Calculations on antifluorite Mg2Ge in Fm-3m with AMSET without the carriers' screening of phonons (r²SCAN's bands fitted to HSE06's, with spin-orbit coupling) yield a share of polar phonons in the pure crystal's scattering of holes at 300 K of 93 %, a ratio of the best axis's peak power factor with holes at 300 K by AMSET to the worst axis's at that doping of 1.0, a peak power factor with holes at 300 K by AMSET along the best axis of 23.3 μW/(cm K²), a conductivity with 10¹⁹ holes per cm³ at 300 K by AMSET of 144 S/cm and a mobility with 10¹⁹ holes per cm³ at 300 K by AMSET of 90 cm²/(V s).
Calculations on Cd3Se2S in Cc with AMSET without the carriers' screening of phonons (r²SCAN's bands fitted to HSE06's, with spin-orbit coupling) yield a share of polar phonons in the pure crystal's scattering of holes at 300 K of 92 %, a ratio of the best axis's peak power factor with holes at 300 K by AMSET to the worst axis's at that doping of 1.2, a peak power factor with holes at 300 K by AMSET along the best axis of 5.9 μW/(cm K²), a conductivity with 10¹⁹ holes per cm³ at 300 K by AMSET of 29 S/cm and a mobility with 10¹⁹ holes per cm³ at 300 K by AMSET of 18 cm²/(V s).
Calculations on Tl2TiO3 in Pnma with AMSET without the carriers' screening of phonons (r²SCAN's bands fitted to HSE06's, with spin-orbit coupling) yield a share of polar phonons in the pure crystal's scattering of holes at 300 K of 94 %, a ratio of the best axis's peak power factor with holes at 300 K by AMSET to the worst axis's at that doping of 5.0, a peak power factor with holes at 300 K by AMSET along the best axis of 6.6 μW/(cm K²), a conductivity with 10¹⁹ holes per cm³ at 300 K by AMSET of 3 S/cm and a mobility with 10¹⁹ holes per cm³ at 300 K by AMSET of 2 cm²/(V s).
With AMSET without the carriers' screening of phonons (r²SCAN's bands fitted to HSE06's, with spin-orbit coupling), we obtain for AgInTe2 in I-42d a share of polar phonons in the pure crystal's scattering of holes at 300 K of 93 %, a ratio of the best axis's peak power factor with holes at 300 K by AMSET to the worst axis's at that doping of 1.1, a peak power factor with holes at 300 K by AMSET along the best axis of 10.5 μW/(cm K²), a conductivity with 10¹⁹ holes per cm³ at 300 K by AMSET of 110 S/cm and a mobility with 10¹⁹ holes per cm³ at 300 K by AMSET of 69 cm²/(V s).
Calculations on tetragonal Ag₂CdSiS₄ in #121 with AMSET without the carriers' screening of phonons (r²SCAN's bands fitted to HSE06's, with spin-orbit coupling) yield a share of polar phonons in the pure crystal's scattering of holes at 300 K of 83 %, a ratio of the best axis's peak power factor with holes at 300 K by AMSET to the worst axis's at that doping of 22.5, a peak power factor with holes at 300 K by AMSET along the best axis of 7.0 μW/(cm K²), a conductivity with 10¹⁹ holes per cm³ at 300 K by AMSET of 15 S/cm and a mobility with 10¹⁹ holes per cm³ at 300 K by AMSET of 9 cm²/(V s).
Calculations on tetragonal Cu₂MgSiTe₄ in #121 with AMSET without the carriers' screening of phonons (r²SCAN's bands fitted to HSE06's, with spin-orbit coupling) yield a share of polar phonons in the pure crystal's scattering of holes at 300 K of 91 %, a ratio of the best axis's peak power factor with holes at 300 K by AMSET to the worst axis's at that doping of 1.0, a peak power factor with holes at 300 K by AMSET along the best axis of 16.1 μW/(cm K²), a conductivity with 10¹⁹ holes per cm³ at 300 K by AMSET of 161 S/cm and a mobility with 10¹⁹ holes per cm³ at 300 K by AMSET of 101 cm²/(V s).